Simulation summary

We ran DFT-r2SCAN on substitutional lutetium on the barium site (Lu_{Ba}) (12-fold site) in Nb₂SrBa₃O₉ in P3̄m1 (on 1 of 9 sublattice sites) and found that its net spin moment of the cell is 1 μB and its largest spin moment on one atom is 0.083 μB.
We ran DFT (LDA) on a neutral indium-on-arsenic antisite defect (In_{As}) (next to 2 Al and 2 In) in AlIn₃As₄ in P4̄m2 (32 atoms per supercell) and found that its net spin moment of the cell is 0.003 μB and its largest spin moment on one atom is 0.000 μB.
We ran DFT-r2SCAN on the neutral copper self-interstitial (Cuᵢ) in HfCu₃Cs₂F₁₂ in R3̄m (36 atoms per supercell) (remark: not the ground state; doubtful) and found that its net spin moment of the cell is 5 μB.
We ran r2SCAN+rVV10 on substitutional silver on the titanium site (Ag_{Ti}) in karrooite (Ti₂MgO₅) in Cmcm (on 1 of 12 sublattice sites) and found that its net spin moment of the cell is 1 μB and its largest spin moment on one atom is 0.338 μB.
We ran MS0 on a neutral aluminum vacancy (V_{Al}) (4-fold site) in AlInMgO₄ in Cm (28 atoms per supercell) and found that its net spin moment of the cell is 3.001 μB and its largest spin moment on one atom is 0.611 μB.
We ran DFT-r2SCAN on substitutional selenium on the boron site (Se_{B}) in Mg₃BN₃ in P6₃/mmc (on 1 of 8 sublattice sites) and found that its net spin moment of the cell is 1 μB and its largest spin moment on one atom is 0.191 μB.
When a neutral oxygen vacancy (Vac_{O}) in VPbAsO₆ in P312 (27 atoms per supercell) is calculated with AM05, the net spin moment of the cell is 2 μB and the largest spin moment on one atom is 0.744 μB.
We ran MN15-L on substitutional phosphorus on the carbon site (P_{C}) in cubic HgRb₂C₄N₄ (on 1 of 16 sublattice sites) and found that its net spin moment of the cell is 1 μB and its largest spin moment on one atom is 0.295 μB.
We ran r2SCAN+D3(BJ)-ATM on substitutional rubidium on the barium site (Rb_{Ba}) in Cu₃BaO₄ in Cmmm (on 1 of 4 sublattice sites) and found that its net spin moment of the cell is 3 μB and its largest spin moment on one atom is 0.524 μB.
We ran DFT-PBEsol on a neutral oxygen vacancy (V_{O}) (site 2 of 4) in BiGdO₃ in Cm (30 atoms per supercell) and found that its net spin moment of the cell is 42 μB and its largest spin moment on one atom is 6.840 μB.
We ran r2SCAN+rVV10 on substitutional iridium on the cobalt site (Ir_{Co}) in CoAgF₄ in Cmmm (on 1 of 4 sublattice sites) (remark: not the ground state) and found that its net spin moment of the cell is 12 μB and its largest spin moment on one atom is 3.044 μB.
When substitutional manganese on the tungsten site (Mn_{W}) in WRbCl₆ in R3̄m (on 1 of 4 sublattice sites) is calculated with HISS, the net spin moment of the cell is 5 μB and the largest spin moment on one atom is 3.391 μB.